Relaxed structures from a DFT study of one He atom in amorphous SiOₓ with x = 1.5 (modelled as Si44O66)

They can include metastable forms, forms that only their symmetry keeps from distorting, and reference structures, such as a clean host or a free molecule. Many lattices were held, and may come from another functional. Learned potentials proposed many of the starting structures, and made any amorphous part.

A cell of the film with one added He (1 He, 66 O and 44 Si atoms), relaxed in r2SCAN+rVV10:
111
Lattice="12.3259 -0.014 -0.1018 -0.0141 12.1169 -0.0918 -0.1019 -0.0921 11.9295" pbc="T T T"
Si 10.465 4.592 -0.068
O 10.603 8.163 -0.13
O 0.135 1.224 -0.006
O 4.18 2.408 0.107
O 3.392 9.713 0.461
O 11.321 3.423 0.613
Si 3.28 3.652 0.649
Si 6.349 11.121 0.744
Si 8.694 5.592 1.077
Si 12.123 2.133 1.178
Si 8.497 10.28 1.151
O 8.829 1.96 1.354
Si 7.439 2.832 1.372
O 4.295 4.67 1.442
O 0.126 7.037 1.415
Si 5.691 7.481 1.361
Si 4.724 9.595 1.414
O 7.756 4.386 1.699
O 9.417 11.516 1.698
O 6.188 0.217 1.937
O 2.639 6.695 2.082
O 11.206 1.284 2.218
Si 1.608 3.252 2.239
Si 9.629 0.918 2.334
Si 4.14 6.055 2.323
O 8.884 6.678 2.289
O 8.312 9.237 2.42
O 0.95 4.737 2.521
Si 1.101 6.345 2.484
Si 7.688 7.748 2.636
Si 6.199 1.55 2.832
O 4.332 9.985 2.956
O 4.668 1.895 3.178
O 2.281 2.759 3.657
O 0.683 6.932 3.93
O 7.042 1.249 4.209
O 7.238 7.546 4.175
O 2.284 8.968 4.231
Si 3.75 2.564 4.325
Si 8.673 1.383 4.419
Si 3.669 9.773 4.403
Si 4.48 5.577 4.609
O 8.955 2.969 4.714
O 4.433 3.937 4.811
Si 1.413 7.861 5.044
O 3.318 11.176 5.107
Si 6.604 6.44 5.194
O 4.705 8.92 5.323
O 7.665 5.237 5.376
O 3.708 1.612 5.611
O 9.115 0.485 5.696
Si 8.647 4.056 5.89
O 0.311 8.635 5.962
Si 2.911 6.489 6.173
Si 3.566 0.181 6.325
O 10.089 4.737 6.26
O 6.363 7.285 6.58
Si 5.091 8.275 6.781
O 2.144 5.216 6.853
O 7.379 11.173 6.988
O 4.874 11.931 7.079
Si 8.609 0.121 7.193
O 10.965 7.113 7.188
O 2.294 0.326 7.334
O 3.796 7.403 7.254
Si 12.073 8.279 7.338
Si 10.71 5.553 7.516
O 1.332 2.824 7.726
Si 7.684 3.065 7.822
O 5.473 9.459 7.8
Si 5.983 10.999 7.785
O 8.119 1.489 7.927
O 6.038 3.167 7.899
O 9.792 11.589 7.948
Si 1.329 4.43 8.037
O 12.103 4.871 7.965
O 11.469 9.587 8.044
O 0.997 7.727 8.317
Si 2.163 1.581 8.359
O 3.672 2.104 8.633
O 9.614 5.5 8.695
Si 10.655 10.659 8.935
Si 4.878 3.128 9.046
O 4.213 4.606 9.241
O 6.281 11.468 9.302
Si 8.581 4.49 9.457
O 1.445 1.103 9.716
O 11.665 11.612 9.748
Si 2.729 5 9.823
Si 1.696 7.84 9.772
O 2.508 9.223 9.885
O 7.382 5.455 10.024
O 2.698 6.607 10.017
O 9.697 9.879 9.979
O 3.933 11.334 10.437
Si 5.464 11.891 10.65
Si 0.571 0.202 10.733
He 8.993 0.71 10.671
O 9.456 3.83 10.669
O 8.089 7.952 10.78
O 0.533 7.809 10.889
Si 5.385 2.093 11.047
Si 2.81 10.333 11.02
O 11.366 5.624 11.211
Si 7.4 6.536 11.248
O 2.505 4.299 11.28
Si 9.27 8.979 11.26
O 1.469 11.173 11.318
O 5.873 6.891 11.716
O 6.729 2.655 11.79
Si 11.783 7.102 11.752

A cell of the film with one added He (1 He, 66 O and 44 Si atoms), relaxed in r2SCAN+rVV10:
111
Lattice="12.3259 -0.014 -0.1018 -0.0141 12.1169 -0.0918 -0.1019 -0.0921 11.9295" pbc="T T T"
Si 10.468 4.597 -0.061
O 10.602 8.167 -0.122
O 0.137 1.226 0.005
O 4.179 2.411 0.119
O 3.393 9.713 0.47
O 11.324 3.428 0.62
Si 3.281 3.655 0.663
Si 6.349 11.125 0.758
Si 8.697 5.594 1.087
Si 12.123 2.137 1.187
Si 8.496 10.281 1.165
O 8.826 1.948 1.349
Si 7.442 2.83 1.375
O 0.124 7.039 1.425
Si 5.69 7.482 1.374
Si 4.725 9.597 1.425
O 4.296 4.671 1.458
O 7.767 4.381 1.708
O 9.422 11.512 1.716
O 6.181 0.218 1.951
O 2.637 6.696 2.092
O 11.203 1.29 2.227
Si 9.628 0.918 2.342
Si 1.607 3.255 2.251
Si 4.138 6.057 2.337
O 8.884 6.679 2.301
O 8.31 9.237 2.433
O 0.948 4.739 2.532
Si 1.099 6.347 2.494
Si 7.687 7.748 2.649
Si 6.199 1.555 2.84
O 4.33 9.986 2.967
O 4.669 1.91 3.185
O 2.28 2.761 3.67
O 0.681 6.935 3.94
O 7.041 1.255 4.218
O 7.238 7.546 4.189
O 2.282 8.97 4.243
Si 3.75 2.569 4.336
Si 8.672 1.388 4.428
Si 3.668 9.773 4.414
Si 4.476 5.581 4.624
O 8.954 2.974 4.724
O 4.427 3.942 4.828
He -0.023 11.837 4.8
Si 1.41 7.863 5.056
O 3.318 11.177 5.119
Si 6.602 6.441 5.208
O 4.704 8.921 5.335
O 7.661 5.238 5.392
O 3.713 1.612 5.618
O 9.112 0.491 5.707
Si 8.646 4.058 5.903
O 0.308 8.637 5.973
Si 2.908 6.493 6.188
Si 3.566 0.183 6.335
O 10.088 4.739 6.272
O 6.361 7.287 6.594
Si 5.089 8.277 6.794
O 2.14 5.221 6.869
O 7.377 11.177 6.998
O 4.871 11.933 7.093
Si 8.608 0.125 7.204
O 10.964 7.115 7.199
O 2.292 0.33 7.341
O 3.792 7.409 7.268
Si 12.071 8.283 7.35
Si 10.707 5.556 7.529
O 1.328 2.828 7.739
Si 7.683 3.067 7.834
O 5.473 9.461 7.812
Si 5.982 11.001 7.797
O 8.118 1.49 7.943
O 6.037 3.17 7.91
O 12.099 4.874 7.983
O 9.791 11.593 7.958
Si 1.325 4.433 8.053
O 11.464 9.588 8.056
O 0.994 7.732 8.329
Si 2.16 1.585 8.368
O 3.67 2.107 8.64
O 9.608 5.505 8.705
Si 10.652 10.663 8.947
Si 4.875 3.13 9.056
O 4.21 4.608 9.252
O 6.281 11.47 9.313
Si 8.578 4.494 9.468
O 1.445 1.103 9.726
Si 2.728 5.003 9.836
Si 1.696 7.845 9.783
O 11.664 11.614 9.76
O 2.509 9.226 9.894
O 7.378 5.456 10.037
O 2.696 6.611 10.027
O 9.692 9.886 9.993
O 3.934 11.338 10.449
Si 0.571 0.203 10.744
O 9.457 3.834 10.679
Si 5.465 11.894 10.662
O 8.087 7.954 10.793
O 0.534 7.817 10.902
Si 2.811 10.336 11.03
Si 5.383 2.096 11.056
O 11.369 5.629 11.217
O 2.507 4.305 11.295
Si 7.399 6.538 11.26
Si 9.268 8.983 11.272
O 1.47 11.174 11.328
O 5.872 6.892 11.73
O 6.728 2.662 11.795
Si 11.783 7.106 11.761

A cell of the film with one added He (1 He, 66 O and 44 Si atoms), relaxed in r2SCAN+rVV10:
111
Lattice="12.3259 -0.014 -0.1018 -0.0141 12.1169 -0.0918 -0.1019 -0.0921 11.9295" pbc="T T T"
Si 10.471 4.593 -0.071
O 10.605 8.168 -0.132
O 0.15 1.22 0.003
O 4.179 2.408 0.11
O 3.395 9.711 0.457
O 11.328 3.422 0.604
Si 3.281 3.653 0.651
Si 6.35 11.123 0.746
Si 8.7 5.59 1.077
Si 12.128 2.134 1.18
Si 8.498 10.28 1.155
O 8.828 1.947 1.338
Si 7.443 2.828 1.366
O 4.296 4.67 1.444
O 0.134 7.047 1.409
Si 5.694 7.48 1.362
Si 4.726 9.593 1.412
O 7.768 4.38 1.7
O 9.424 11.511 1.704
O 6.176 0.218 1.936
O 2.643 6.699 2.084
He 2.353 0.035 2.227
O 11.205 1.289 2.218
Si 1.608 3.26 2.242
Si 9.63 0.917 2.331
Si 4.142 6.055 2.326
O 8.887 6.678 2.289
O 8.313 9.236 2.423
O 0.947 4.744 2.516
Si 1.103 6.352 2.481
Si 7.69 7.747 2.638
Si 6.198 1.553 2.829
O 4.334 9.979 2.954
O 4.669 1.908 3.178
O 2.284 2.776 3.662
O 0.682 6.939 3.926
O 7.042 1.249 4.206
O 7.242 7.545 4.177
O 2.283 8.974 4.234
Si 3.753 2.573 4.328
Si 8.672 1.386 4.416
Si 3.67 9.774 4.402
Si 4.48 5.581 4.612
O 8.952 2.973 4.711
O 4.438 3.942 4.819
Si 1.41 7.866 5.044
O 3.323 11.181 5.101
Si 6.605 6.443 5.198
O 4.705 8.924 5.325
O 7.663 5.238 5.384
O 3.709 1.616 5.61
O 9.113 0.49 5.696
Si 8.647 4.056 5.892
O 0.307 8.639 5.961
Si 2.909 6.493 6.174
Si 3.568 0.184 6.322
O 10.09 4.737 6.259
O 6.363 7.29 6.582
Si 5.09 8.279 6.783
O 2.143 5.219 6.854
O 7.379 11.175 6.986
O 4.875 11.934 7.076
Si 8.611 0.122 7.193
O 10.967 7.113 7.189
O 2.295 0.326 7.33
O 3.794 7.407 7.255
Si 12.074 8.281 7.339
Si 10.71 5.553 7.516
O 1.333 2.824 7.722
Si 7.686 3.064 7.824
O 5.472 9.463 7.802
Si 5.984 11.002 7.784
O 8.124 1.488 7.934
O 6.04 3.164 7.901
O 9.795 11.587 7.943
Si 1.329 4.429 8.037
O 12.102 4.87 7.967
O 11.471 9.585 8.053
O 1.002 7.729 8.31
Si 2.162 1.581 8.356
O 3.672 2.102 8.633
O 9.612 5.501 8.693
Si 10.653 10.661 8.937
Si 4.877 3.126 9.046
O 4.212 4.604 9.238
O 6.281 11.473 9.3
Si 8.582 4.491 9.457
O 1.443 1.102 9.713
Si 2.729 4.997 9.822
Si 1.699 7.84 9.767
O 11.659 11.618 9.753
O 2.517 9.219 9.88
O 7.382 5.454 10.025
O 2.696 6.605 10.015
O 9.692 9.885 9.982
O 3.935 11.335 10.437
Si 0.573 0.201 10.733
O 9.46 3.832 10.668
Si 5.466 11.893 10.65
O 8.091 7.95 10.782
O 0.531 7.815 10.88
Si 5.383 2.094 11.047
Si 2.813 10.33 11.015
O 11.37 5.629 11.21
Si 7.403 6.534 11.249
O 2.507 4.299 11.281
Si 9.269 8.981 11.261
O 1.469 11.164 11.306
O 5.876 6.888 11.719
Si 11.786 7.108 11.747
O 6.727 2.661 11.787

A cell of the film with one added He (1 He, 66 O and 44 Si atoms), relaxed in r2SCAN+rVV10:
111
Lattice="12.3259 -0.014 -0.1018 -0.0141 12.1169 -0.0918 -0.1019 -0.0921 11.9295" pbc="T T T"
Si 10.473 4.595 -0.075
O 10.601 8.16 -0.134
O 0.145 1.224 -0.003
O 4.182 2.411 0.106
O 3.398 9.712 0.458
O 11.326 3.424 0.607
Si 3.282 3.655 0.65
Si 6.354 11.123 0.745
Si 8.702 5.59 1.074
Si 12.127 2.135 1.177
Si 8.501 10.28 1.155
O 8.828 1.938 1.334
Si 7.447 2.825 1.361
O 4.297 4.671 1.445
O 0.131 7.04 1.408
Si 5.693 7.479 1.362
Si 4.73 9.594 1.411
O 7.775 4.375 1.696
O 9.429 11.506 1.711
O 6.178 0.214 1.94
O 2.641 6.698 2.081
O 11.207 1.289 2.217
Si 1.61 3.256 2.24
Si 9.632 0.915 2.331
Si 4.141 6.056 2.325
O 8.886 6.675 2.29
O 8.312 9.233 2.42
O 0.951 4.74 2.52
Si 1.102 6.349 2.481
Si 7.69 7.745 2.637
Si 6.201 1.553 2.827
O 4.335 9.983 2.953
O 4.673 1.912 3.173
O 2.284 2.764 3.658
O 0.682 6.939 3.925
O 7.044 1.252 4.205
O 7.24 7.544 4.176
O 2.287 8.971 4.232
Si 3.754 2.571 4.325
Si 8.674 1.389 4.416
Si 3.673 9.774 4.401
Si 4.478 5.581 4.612
O 8.956 2.975 4.709
O 4.432 3.942 4.817
Si 1.412 7.866 5.042
O 3.325 11.178 5.104
Si 6.604 6.441 5.197
O 4.71 8.922 5.322
He 9.625 9.51 5.339
O 7.663 5.238 5.381
O 3.716 1.613 5.606
O 9.115 0.495 5.698
Si 8.648 4.057 5.89
O 0.311 8.641 5.96
Si 2.909 6.494 6.174
Si 3.571 0.184 6.322
O 10.09 4.739 6.258
O 6.364 7.288 6.582
Si 5.092 8.278 6.781
O 2.143 5.221 6.856
O 7.381 11.176 6.986
O 4.877 11.935 7.081
Si 8.611 0.125 7.195
O 10.968 7.115 7.184
O 2.296 0.329 7.327
O 3.794 7.41 7.253
Si 12.073 8.284 7.336
Si 10.71 5.556 7.514
O 1.331 2.826 7.723
Si 7.685 3.067 7.822
O 5.475 9.463 7.799
Si 5.986 11.002 7.785
O 8.119 1.49 7.934
O 6.039 3.17 7.898
O 9.794 11.594 7.949
Si 1.328 4.431 8.038
O 12.102 4.873 7.967
O 11.467 9.589 8.045
O 0.999 7.733 8.312
Si 2.162 1.583 8.354
O 3.671 2.107 8.63
O 9.612 5.506 8.692
Si 10.653 10.661 8.937
Si 4.877 3.13 9.044
O 4.211 4.608 9.239
O 6.286 11.47 9.302
Si 8.582 4.494 9.454
O 1.443 1.101 9.71
Si 2.728 5.001 9.823
Si 1.697 7.845 9.768
O 11.664 11.61 9.755
O 2.513 9.225 9.882
O 7.383 5.456 10.024
O 2.694 6.609 10.015
O 9.693 9.881 9.98
O 3.939 11.335 10.436
Si 5.469 11.893 10.649
Si 0.574 0.202 10.733
O 9.461 3.833 10.665
O 8.085 7.954 10.784
O 0.53 7.819 10.883
Si 5.385 2.095 11.043
Si 2.815 10.334 11.018
O 11.375 5.626 11.204
Si 7.401 6.535 11.249
O 2.507 4.303 11.282
Si 9.269 8.98 11.261
O 1.475 11.174 11.315
O 5.874 6.884 11.719
Si 11.785 7.105 11.746
O 6.731 2.66 11.782

A cell of the film with one added He (1 He, 66 O and 44 Si atoms), relaxed in r2SCAN+rVV10:
111
Lattice="12.3259 -0.014 -0.1018 -0.0141 12.1169 -0.0918 -0.1019 -0.0921 11.9295" pbc="T T T"
Si 10.469 4.612 -0.065
O 10.608 8.18 -0.121
O 0.136 1.245 0
O 4.186 2.426 0.112
O 3.392 9.729 0.469
O 11.324 3.446 0.625
Si 3.281 3.666 0.653
Si 6.351 11.135 0.752
Si 8.697 5.607 1.08
Si 12.123 2.152 1.186
Si 8.498 10.292 1.162
O 8.831 1.958 1.348
Si 7.448 2.841 1.374
O 4.288 4.691 1.445
O 0.123 7.045 1.427
Si 5.69 7.497 1.367
Si 4.724 9.611 1.422
O 7.775 4.392 1.708
O 9.425 11.522 1.71
O 6.186 0.23 1.943
O 2.64 6.727 2.094
O 11.207 1.301 2.226
Si 1.614 3.262 2.245
Si 9.632 0.927 2.341
Si 4.137 6.074 2.33
O 8.882 6.698 2.289
O 8.307 9.253 2.434
O 0.975 4.753 2.53
Si 1.105 6.362 2.495
Si 7.684 7.764 2.644
Si 6.204 1.564 2.836
O 4.331 9.997 2.964
O 4.674 1.918 3.18
He 10.636 4.765 3.332
O 2.283 2.761 3.662
O 0.678 6.943 3.942
O 7.043 1.259 4.215
O 7.237 7.554 4.183
O 2.281 8.979 4.237
Si 3.752 2.575 4.331
Si 8.673 1.393 4.427
Si 3.666 9.782 4.41
Si 4.476 5.589 4.615
O 8.954 2.977 4.728
O 4.427 3.95 4.82
Si 1.41 7.874 5.054
O 3.313 11.184 5.117
Si 6.601 6.448 5.2
O 4.702 8.929 5.331
O 7.659 5.244 5.381
O 3.715 1.619 5.613
O 9.113 0.494 5.705
Si 8.646 4.068 5.9
O 0.312 8.651 5.975
Si 2.909 6.502 6.18
Si 3.566 0.191 6.332
O 10.087 4.755 6.263
O 6.361 7.294 6.586
Si 5.089 8.284 6.789
O 2.14 5.229 6.859
O 7.377 11.184 6.995
O 4.872 11.938 7.087
Si 8.607 0.133 7.203
O 10.964 7.13 7.197
O 2.293 0.341 7.339
O 3.793 7.414 7.263
Si 12.071 8.296 7.35
Si 10.707 5.569 7.522
O 1.331 2.839 7.734
Si 7.684 3.078 7.831
O 5.474 9.467 7.808
Si 5.982 11.008 7.793
O 8.115 1.501 7.937
O 6.038 3.184 7.904
Si 1.326 4.444 8.045
O 12.099 4.885 7.973
O 9.789 11.605 7.96
O 11.466 9.603 8.056
O 0.993 7.744 8.331
Si 2.164 1.596 8.365
O 3.674 2.118 8.638
O 9.608 5.516 8.698
Si 10.653 10.677 8.947
Si 4.878 3.143 9.051
O 4.21 4.62 9.246
O 6.279 11.478 9.309
Si 8.582 4.504 9.464
O 1.448 1.118 9.724
Si 2.727 5.015 9.829
Si 1.698 7.858 9.783
O 11.666 11.63 9.757
O 2.51 9.241 9.893
O 7.381 5.466 10.034
O 2.699 6.623 10.024
O 9.697 9.9 9.995
O 3.932 11.354 10.447
Si 0.572 0.22 10.741
O 9.465 3.845 10.672
Si 5.466 11.906 10.657
O 8.096 7.962 10.787
O 0.542 7.829 10.908
Si 2.81 10.352 11.028
Si 5.391 2.11 11.051
O 11.372 5.643 11.213
O 2.502 4.311 11.285
Si 7.4 6.549 11.254
Si 9.272 8.993 11.271
O 1.469 11.19 11.327
O 5.875 6.909 11.723
O 6.734 2.675 11.793
Si 11.787 7.118 11.762

A cell of the film with one added He (1 He, 66 O and 44 Si atoms), relaxed in r2SCAN+rVV10:
111
Lattice="12.3259 -0.014 -0.1018 -0.0141 12.1169 -0.0918 -0.1019 -0.0921 11.9295" pbc="T T T"
Si 10.472 4.58 -0.073
O 10.617 8.156 -0.143
O 0.16 1.226 -0.008
O 4.189 2.398 0.099
O 3.392 9.709 0.469
O 11.325 3.415 0.618
Si 3.28 3.636 0.642
Si 6.357 11.106 0.746
Si 8.698 5.572 1.071
Si 8.504 10.259 1.147
Si 12.13 2.123 1.178
O 8.833 1.921 1.324
Si 7.449 2.805 1.35
O 4.287 4.663 1.43
O 0.113 7.013 1.425
Si 5.691 7.465 1.35
Si 4.729 9.581 1.412
O 7.772 4.355 1.687
O 9.429 11.488 1.704
O 6.202 0.189 1.954
O 2.633 6.69 2.081
O 11.21 1.265 2.208
Si 1.613 3.236 2.241
Si 9.634 0.896 2.323
Si 4.134 6.045 2.315
O 8.881 6.652 2.29
O 8.317 9.211 2.411
O 0.962 4.721 2.531
Si 1.099 6.331 2.491
Si 7.685 7.726 2.628
Si 6.21 1.539 2.823
O 4.341 9.961 2.957
O 4.679 1.89 3.165
O 2.288 2.733 3.654
O 0.68 6.916 3.938
O 7.052 1.264 4.207
O 7.226 7.531 4.165
O 2.287 8.949 4.23
Si 3.759 2.546 4.319
Si 8.685 1.379 4.411
Si 3.672 9.752 4.402
Si 4.475 5.562 4.6
He 10.086 7.91 4.615
O 8.987 2.961 4.711
O 4.431 3.923 4.806
Si 1.417 7.845 5.05
O 3.32 11.157 5.101
Si 6.598 6.42 5.182
O 7.652 5.21 5.349
O 4.706 8.901 5.327
O 3.727 1.589 5.6
O 9.118 0.471 5.685
Si 8.656 4.054 5.878
O 0.321 8.62 5.974
O 10.085 4.77 6.238
Si 2.917 6.473 6.171
Si 3.572 0.161 6.318
O 6.369 7.259 6.574
O 2.152 5.197 6.848
Si 5.1 8.253 6.781
O 7.382 11.161 6.984
O 4.873 11.902 7.077
Si 8.614 0.109 7.184
O 10.968 7.121 7.22
O 2.295 0.312 7.32
O 3.805 7.382 7.255
Si 12.088 8.277 7.355
Si 10.711 5.554 7.512
O 1.335 2.809 7.721
Si 7.693 3.056 7.813
O 5.488 9.435 7.8
Si 5.989 10.978 7.784
O 8.126 1.478 7.917
O 6.046 3.158 7.886
O 12.103 4.858 7.941
O 9.797 11.577 7.938
Si 1.33 4.416 8.029
O 11.497 9.594 8.055
Si 2.168 1.566 8.348
O 1.008 7.716 8.33
O 3.681 2.084 8.614
O 9.618 5.479 8.691
Si 10.66 10.659 8.935
Si 4.883 3.11 9.031
O 4.211 4.584 9.231
O 6.282 11.448 9.301
Si 8.586 4.471 9.454
O 1.457 1.085 9.707
Si 2.73 4.981 9.816
Si 1.714 7.824 9.782
O 11.653 11.623 9.755
O 2.527 9.205 9.892
O 7.387 5.435 10.021
O 2.713 6.588 10.017
O 9.7 9.87 9.973
O 3.935 11.327 10.444
Si 5.469 11.878 10.65
Si 0.577 0.196 10.729
O 9.465 3.812 10.666
O 8.103 7.931 10.772
O 0.559 7.789 10.908
Si 5.389 2.08 11.034
Si 2.813 10.323 11.023
O 11.373 5.612 11.204
Si 7.405 6.52 11.242
O 2.499 4.274 11.27
Si 9.278 8.965 11.252
O 1.465 11.154 11.306
O 5.878 6.878 11.705
O 6.737 2.642 11.769
Si 11.791 7.086 11.754
